Computed values

| Compound | Symmetry | Functional | Remark | Result |
|---|---|---|---|---|
| AcMoO3 | #74 | r2SCAN+U | - | Vzz(Ac) -26.4 ×10²¹ V/m²; electric field gradient asymmetry η at the actinium nucleus 0.87; Vzz(Mo) -1.45 ×10²¹ V/m²; electric field gradient asymmetry η at the molybdenum nucleus 0.04; magnitude of CQ(Mo) 0.770 MHz; highest NQR transition frequency for Mo 0.231 MHz |
| FePt5 | #123 | r²SCAN | - | Fermi-level DOS including spin-orbit effects 1.08 per eV per atom; E_coh with spin-orbit coupling 5.19 eV atom⁻¹ |
| Rh5Zn4Sn | P4/mmm | r²SCAN | - | density of states at the Fermi level 0.30 per eV per atom |
| C7H10N2O6 | #15 | r2SCAN + SOC | - | energy separation of the spin-split valence bands 0.00 meV; spin-splitting parameter α of the valence band 0.00 eV Å; spin splitting of the conduction band 0.00 meV; SOC-induced spin-splitting parameter α (conduction band) 0.00 eV Å |
| Rb2CaUSe4 | #10 | r2SCAN+rVV10 shifted to the HSE06 gap | - | computed energy difference ΔE (absorption onset minus band gap) 0.55 eV; photon energy at which the direct absorption coefficient reaches 10 μm⁻¹ 3.31 eV; α_dir(589 nm) 0.00 per μm; theoretical maximum power conversion efficiency of a 0.5 μm thick solar cell from direct absorption 5.6 % |
| Pr2Ta2O7Cl2 | #12 | r²SCAN | 4f levels left out | computed derivative of the smallest direct gap with respect to ln V -2.41 eV; bulk modulus (K) 134 GPa |
| Ac2O2Te | #139 | r2SCAN shifted to the HSE06 gap | - | index of refraction at 589 nm for light polarized perpendicular to the c-axis 2.55; refractive index for 589 nm light polarised parallel to the c-axis 2.39 |
| CoSbAsO6 | #163 | HSE06 | - | computed electronic band gap 3.54 eV |
| HfMnAu6 | #12 | r²SCAN | - | magnitude of CQ(Mn) 4.11 MHz; highest NQR transition frequency for Mn 1.23 MHz |
| K2ZrTe3 | P21/c | HSE06 | - | computed smallest direct gap 0.73 eV; computed energy gap including spin-orbit interaction 0.63 eV; computed direct band gap with SOC 0.63 eV |
| Ba8Bi5Se | I-4 | r2SCAN+rVV10 | - | Bader partial charge averaged over Ba sites 1.25 e; Bader partial charge averaged over Bi sites -1.71 e; Bader partial charge averaged over Se sites -1.49 e |
| AgTeSeCl | P21/c | r2SCAN+rVV10 | - | V/N 27.0 Å³/atom |